{"compound": "Si(001) with an overlayer of Si3N4", "system": "Si atom (bonded to 1 H at 1.50 Å and 3 Si at 2.36 to 2.40 Å; bonded to the added H; 2.4 Å into the Si from the interface) at a Si vacancy with added 2 H (charge +1; spin moment 1 μB; 3.8 Å into the Si from the interface) in a stack", "method": "HSE06 ΔSCF", "remark": "atoms' shifts narrowly missed their lab check; one small model of the interface; the mean of any spin-split line; the frozen core made Si's shifts 12% too large in test molecules", "Si 2p CLS vs. the average BE inside defect-free Si [eV]": 0.32}
{"compound": "hafnon (HfSiO4)", "system": "antimony on the hafnium site (SbHf), charge +1, atom: Si with 4 O at 1.62 to 1.66 Å, 3.6 Å from the defect", "method": "HSE06 ΔSCF on r²SCAN geometries", "remark": "such values missed their lab check; the frozen core may make Si's shifts 10 to 20% too large", "Si 2p BE shift vs. pristine crystal [eV]": 0.50}